* Mg4PtSi2 in #166, (11-20) surface, 11.0-Å-thick slab: r2SCAN meta-GGA mean NN distance 2.545 Å, distance between the top and bottom atomic planes of the slab 8.930 Å, closest atom–atom distance 2.354 Å